Calculations on the band of the Si-O stretch of OH bonded to Si (mixed with the motion of the slab's own bonds; one mode per cell) at the reacting site after the step O-HfCl3* + H2S → O-HfCl2(SH)* + HCl (earlier: HfCl4 binds at O-H and loses Cl as HCl) on α-cristobalite SiO2(101) with 4.9 single silanols per nm² (1.6 nm² cell) with r²SCAN+rVV10 (remark: such values missed their lab check in r2SCAN+rVV10; the product may have lower forms) yield a harmonic vibrational frequency of 950 cm^-1 and an ω_harm (D in place of H) of 956 cm^-1. Calculations on an O atom (neighbours Ga at 1.82 Å (which has 4 O), Zn at 1.99 Å (4 O), In at 2.10 Å (5 O)) in amorphous InGaZnO4 of low density (5.53 g/cm³) (defect-free, quenched sample 2) with HSE06 ΔSCF on r²SCAN geometries (remark: not checked against measurements; a learned potential made the glass) yield an O 1s BE shift vs. mean O BE of the defect-free film of -0.58 eV. Calculations on a full inhibitor layer of pyridine (bound by pyridine → C5H4N* + ½ H2) on bare Cu(111) (1.48 nm² cell, 4.7 molecules per nm²) with rev-vdW-DF2//r²SCAN+rVV10 (remark: r2SCAN+rVV10 missed its lab check on layers' densities and losses; the full layer is unfavourable at 200 °C and 100 Pa) yield a mean energy of reaction per molecule of -0.08 eV and a reaction energy for re-adsorption of the most weakly bound molecule of 0.01 eV. Calculations on a shorted capacitor of tetragonal (P4mm) KNbO3 (001) between Ag(001) electrodes (17 cation planes thick, ending in KO, fcc Ag strained to fit the film, abrupt single-domain model) with r²SCAN+rVV10 (remark: the same calculation in HSE06 missed its lab check; sensitive to the k-mesh; carriers spilled into the film in r2SCAN+rVV10, so barriers and fields reflect a pinned band edge, not the interface) yield an E_C − E_F at the interface that the polarisation points away from of 2.07 eV, an n-type SBH (polarization into the interface) of 1.18 eV, a hole barrier Φ_h at the interface with negative bound polarization charge of -0.10 eV and a hole Schottky barrier height with polarization pointing toward the interface of 0.79 eV. Calculations on Al- and Ta-codoped o-Hf0.5Zr0.5O2 (Pca2₁), Al at 12.5% and Ta at 12.5% of the cation sublattice (zero stress, one Hf12Zr12Al4Ta4O64 SQS supercell, coherent switching, oxygen moving across the cation planes, Pbcm pathway) with r²SCAN+rVV10 (remark: this method missed its lab check; real films switch at far lower fields) yield an intrinsic coercive field for forward switching, from the steepest slope of the energy path of 17.4 MV/cm and a homogeneous-switching coercive field from the path's steepest slope, backward of 18.2 MV/cm. Calculations on the etch step (*O)(*Si)(*SiF)SiF + HF(g) → (*O)(*SiF)SiF2 + *SiH (HF breaking the Si-Si back bond; O inserted in one of its back bonds) on Si(100)-(2×1), with one F on each dimer atom (1.18 nm² cell) with transition-state theory on r²SCAN+rVV10 (remark: this method missed its lab check on barriers) yield a log10 of the forward rate per vacant site (s⁻¹) from the gas at a reactant partial pressure of 1 Torr and 25 °C of -14.7, a log10 of the forward rate per vacant site (s⁻¹) from the gas at a reactant partial pressure of 1 Torr and 250 °C of -7.1, a log10 of the forward rate per vacant site (s⁻¹) from the gas at a reactant partial pressure of 1 Torr and 600 °C of -2.9, a log10 of the elementary-step rate constant in s⁻¹ from the adsorbed state at T = 25 °C of -12.7, a log10 of the elementary-step rate constant in s⁻¹ from the adsorbed state at T = 250 °C of -2.1 and a log10 of the elementary-step rate constant in s⁻¹ from the adsorbed state at T = 600 °C of 3.6. Calculations on the gas-phase ion-pair dissociation e⁻ + NbCl2 → NbCl⁺ + Cl⁻ + e⁻ with PBE0-D3(BJ)//ωB97X-D3(BJ) (remark: not checked against measurements) yield a thermodynamic threshold (T = 0 K) of 8.69 eV. With B2GP-PLYP-D3(BJ)//ωB97X-D3(BJ), we obtain for the gas-phase dissociative ionization e⁻ + n-C4F9 → C2F5 + C2F4⁺ + 2 e⁻ (parent molecule: nonafluorobutyl radical) (remark: not checked against measurements) a thermodynamic threshold (T = 0 K) of 11.39 eV. With optB88-vdW//rev-vdW-DF2, we obtain for the elementary step HF* + O* → OH* + F* on tetragonal WSi2(112) with Si termination (remark: the same calculation in rev-vdW-DF2 missed its lab check; the surface itself rearranges; a lower minimum lies just before the saddle; the saddle is mainly another motion than the bond's breaking; the top lies below the separated reactants or products) an activation energy relative to the separately adsorbed reactants of -0.21 eV. With transition-state theory on rev-vdW-DF2//r²SCAN+rVV10, we obtain for bis(tert-butylimido)bis(dimethylamido)molybdenum adsorbed on a full inhibitor layer of butanethiol (bound by BuSH → C4H9S* + ½ H2; 5.9 per nm²) on clean (110) facet of Mo (1.54 nm² supercell, gas pressure 10 Pa) (remark: not checked against measurements; with estimated vibrations) a common logarithm of the fraction of sites occupied by the intact molecule at equilibrium at 250 °C, disregarding reactions of -11.3. With r²SCAN+rVV10, we obtain for the reaction O-H* + MoCl5 → O-MoCl4* + HCl at a full inhibitor layer of bis(dimethylamino)dimethylsilane (bound by SiMe2(NMe2)2 + H* → SiC4H12N* + C2H7N; 2.3 per nm²), less one molecule per cell, on m-ZrO2(-111) hydroxylated with 4.5 bridging OH nm⁻² (1.33 nm² supercell) a reacting H-Cl distance at the transition state of 1.49 Å, a reacting Mo-O distance at the transition state of 1.79 Å, a reacting O-H distance at the transition state of 1.28 Å and a reacting Mo-Cl distance at the transition state of 2.75 Å. With r²SCAN ΔSCF, we obtain for the H interstitial in 2H-tungsten disulfide (2H polytype, at the measured lattice, charge +1, atom: S with 3 W at 2.40 to 2.44 Å, 2.4 Å from the defect) (remark: such values missed their lab check, which had only other elements) a S 2p BE shift vs. pristine crystal of 0.52 eV, an initial-state S 2p binding-energy shift with respect to the pristine crystal of 0.58 eV and a screening contribution to the S 2p binding-energy shift with respect to the pristine crystal of -0.06 eV. Calculations on the gas-phase reaction SnH3Cl → SnH2Cl + H with ωB97M-V//PBE0-D3(BJ) yield a reaction enthalpy for bond cleavage at 298 K of 310.4 kJ/mol, a Gibbs energy change on reaction at 298 K and 1 bar of 273 kJ/mol, a Gibbs energy change on reaction at 500 K and 1 bar of 247 kJ/mol and a Gibbs energy change on reaction at 700 K and 1 bar of 221 kJ/mol. Calculations on a Zn atom (with a share of the trapped electrons; neighbours O at 1.93, 1.94 and 2.15 Å; nearest metal In at 2.64 Å; 1.76 Å from the defect) at an O vacancy holding one H (charge -1; as H on metal; the missing O was bonded to 2 In, 1 Ga and 1 Zn; nearest metals Zn at 1.8 Å, In at 1.8 Å, Zn at 2.5 Å, In at 2.7 Å and In at 3.5 Å) in amorphous In-Ga-Zn oxide (In:Ga:Zn = 4:1:1) with HSE06 ΔSCF on r²SCAN geometries (remark: not checked against measurements; a learned potential made the glass; it may ionize in a larger cell; metals trap two of the electrons, and in HSE06 such forms are almost never as stable as charge +1; without the cell's charged background, about 0.2 eV higher per unit of positive charge) yield a Zn 2p BE shift vs. mean Zn BE of the defect-free film of -0.26 eV. Calculations on orthorhombic Pca2_1 Hf0.5Zr0.5O2 doped with Si on 3.12% of the cation sites, with uncompensated vacancies on 3.12% of the O sites (zero pressure, one Zr16Hf15SiO62 SQS) with r²SCAN+rVV10 yield a mean atomic charge of Si from Bader analysis of 0.84 e, a mean atomic charge of Hf from Bader analysis of 2.71 e, a mean atomic charge of Zr from Bader analysis of 2.67 e and a mean atomic charge of O from Bader analysis of -1.36 e. Calculations on an O vacancy near the interface of Hf0.5Zr0.5O2/SiO2 on Si(001) (1.8 Å into the amorphous Hf0.5Zr0.5O2 from interface 3, the second interface of SiO2 with Hf0.5Zr0.5O2, at a site bonded to 1 Hf + 1 Si) with DFT-HSE06 (remark: one site in one model; a metastable level; not converged with the cell's size; a lower structure may be missing; this method missed its lab check; includes rebonding) yield a total mass-weighted displacement, +2/+1 of 10.5 amu^½ Å. Calculations on the hafnium palladium phosphide Hf5Pd9P7 [No. 38] (r2SCAN-optimized geometry with lattice parameters a < c < b) with r²SCAN + Boltzmann transport with a constant relaxation time (remark: this method missed its lab check on Hall coefficients for a constant mean free path; so anisotropic that a polycrystal's value can lie far from the mean) yield an ordinary R_H (B ∥ a, B → 0, 295 K) of -19.9 ×10⁻¹⁰ m³/C, an ordinary Hall effect (OHE) coefficient in a weak b-axis magnetic field at 295 K (negative for electrons) of 0.421 ×10⁻¹⁰ m³/C, an ordinary weak-field Hall coefficient at 295 K with the field along the c axis (negative for electron-like carriers) of 21.8 ×10⁻¹⁰ m³/C and an ordinary ⟨R_H⟩ (295 K, B → 0, orientation average) of 0.780 ×10⁻¹⁰ m³/C. Calculations on the reaction Ni(acac)* → Ni* + acac* on Al/Ni-terminated NiAl(110) precovered with 12.8 Al per nm² (0.94 nm² cell, acac: acetylacetonate) with optB88-vdW//rev-vdW-DF2 (remark: the same calculation in rev-vdW-DF2 missed its lab check on clean surfaces' barriers; the surface itself rearranges) yield a reverse activation energy relative to the separately adsorbed products of 1.08 eV. With detailed balance with unit sticking on optB88-vdW//rev-vdW-DF2, we obtain for PH3 adspecies on the Al termination of CuAl2(001) (theta phase) (remark: the same calculation in rev-vdW-DF2 missed its lab check on binding energies) a log10 of the thermal desorption rate constant k_des in s⁻¹ at 200 °C of 10.2, a log10 of the thermal desorption rate constant k_des in s⁻¹ at 300 °C of 11.0 and a log10 of the thermal desorption rate constant k_des in s⁻¹ at 400 °C of 11.5. Calculations on an isolated [110] nanowire with a diameter of 0.61 nm, made of zirconium nitride [No. 225] (8 atoms/cell, cell formula Zr4N4, 300 K, I ∥ wire axis) with DFT-r2SCAN (remark: not checked against measurements; magnetic here, unlike the bulk, perhaps spuriously; very sensitive to the Fermi level) yield a ballistic conductance G with a rigid -0.2 eV shift of the Fermi level of 2.91 G₀, a ballistic conductance G with a rigid -0.1 eV shift of the Fermi level of 2.75 G₀, a ballistic conductance G with a rigid +0.1 eV shift of the Fermi level of 1.02 G₀ and a ballistic conductance G with a rigid +0.2 eV shift of the Fermi level of 1.53 G₀. Calculations on the reaction HCOOH* → HCO* + OH* on Ru(0001) precovered with 1.3 PhEt per nm² (1.59 nm² cell, PhEt: ethylbenzene) with harmonic transition-state theory on rev-vdW-DF2 (remark: this method missed its lab check on clean surfaces' barriers; an adsorbed state may be short-lived) yield a log10(k_rev/s⁻¹) at 300 °C, per site at unit coverages of 4.8. With PBE0-D3(BJ)/SMD//B3LYP-D4, we obtain for Si-N bond breaking by H2O (H3PO4-assisted, aqueous, Si3N4 cluster model Si(NHSiH3)(NH2)2-NHSiH3) (with 3 extra explicit water molecules and 1 M etchant, via an associative route) (remark: this method missed its lab check) a free energy ΔG of the fourth reaction intermediate referenced to infinitely separated reactants (adduct, 25 °C) of -21.4 kJ/mol, a relative Gibbs energy of intermediate 5 (adduct, 25 °C, separated reactants = 0) of -31.4 kJ/mol, a free energy of the sixth transition state (Si-N bond breaking) relative to the isolated reactants at 25 °C of -21.2 kJ/mol and a ΔG of the product complex vs. separated reactants (25 °C) of -77.0 kJ/mol. Calculations on an In atom (bonded to 5 O and 1 H; to 5 O without the defect; 1.88 Å from the defect) at interstitial H (charge -1; as H on metal; nearest metals In at 1.8 Å, In at 1.9 Å, Ga at 2.8 Å, In at 3.4 Å and Ga at 3.5 Å) in amorphous oxide with a metal composition of In:Ga:Zn = 2:1:1 with HSE06 on r²SCAN geometries (remark: such values missed their lab check, which had only other elements; a learned potential made the glass; usually not the lowest form at this charge) yield an indium-115 quadrupolar coupling C_Q of 61 MHz. Calculations on an O atom (bonded to 3 Ga and 1 Zn; to 3 Ga without the defect; 3.72 Å from the defect) at an O vacancy (charge +2; the missing O was bonded to 3 Ga; nearest metals Ga at 2.3 Å, Ga at 2.3 Å, Ga at 2.6 Å, Ga at 2.8 Å and Ga at 3.5 Å) in amorphous Ga-Zn-O with Ga:Zn = 5:1 with HSE06 on r²SCAN geometries (remark: such values missed their lab check; a learned potential made the glass) yield a ¹⁷O quadrupole coupling C_Q (eQV_zz/h) of -3.23 MHz.